Simulation summary

VASP (PBE) gives (2/3 ML F + 1/3 ML N)/Si(111) under an applied strain of −1.2% (remark: counted from the hydrogen-terminated face) a change in surface stress of 6.41 N/m.